Calculated properties

Task: estimate the DFT-PBEsol result for AsBO3Sr3 (space group P6_3/mmc, hexagonal).
Answer: mean electron effective mass 0.25 electron masses

Q: What does DFT (LDA) give for BrCaO6Tl (space group P312, trigonal)?
A: The mean electron effective mass is 0.40 electron masses.

Q: What does vdW-DF3-opt1 give for Cu2AlBSe4 (space group I-4)?
A: The mean electron effective mass is 0.13 electron masses.

Q: What does HSE12s give for CaSe3 (space group Cmcm, orthorhombic)?
A: The mean electron effective mass is 0.22 electron masses.

Task: estimate the DFT (LDA) result for BrI2KSn (space group P2_1/m, monoclinic).
Answer: mean electron effective mass 0.57 electron masses

Task: estimate the AM05 result for Br6MgRbSb (space group P312, trigonal) (remark: doubtful).
Answer: mean electron effective mass 1.03 electron masses

Task: estimate the DFT-r2SCAN result for ordered In0.8Al0.2Sb0.6P0.4 (space group Cm, monoclinic).
Answer: mean electron effective mass 0.05 electron masses

Task: estimate the DFT-r2SCAN result for BiBr4Cl2InRb2 (space group P1, triclinic).
Answer: mean electron effective mass 0.35 electron masses

Q: What does DFT-PBEsol give for Ca2CdO3 (space group Immm, orthorhombic)?
A: The mean electron effective mass is 0.34 electron masses.

Q: What does SCAN+rVV10 give for ordered Mg0.5Cd0.5Se0.75S0.25 (space group P1, triclinic)?
A: The mean electron effective mass is 0.17 electron masses.

Task: estimate the DFT-r2SCAN result for CuAl2S3Br (space group Cm) (remark: doubtful).
Answer: mean electron effective mass 0.58 electron masses

Task: estimate the DFT-HSE06 result for S6SnZr2 (space group C2/m, monoclinic).
Answer: mean electron effective mass 0.57 electron masses

Q: What does r2SCAN+D3(BJ)-ATM give for HfLi2Na2O4 (space group C2/m, monoclinic)?
A: The mean electron effective mass is 0.59 electron masses.

Task: estimate the DFT-HSE06 result for Sn4PbTe5 (space group I4).
Answer: mean electron effective mass 0.13 electron masses

Q: What does DFT-r2SCAN give for Ca4N2Se (space group Cmcm, orthorhombic)?
A: The mean electron effective mass is 0.41 electron masses.

Task: estimate the DFT-r2SCAN result for RbCsSc2S4 (space group P-6m2).
Answer: mean electron effective mass 0.64 electron masses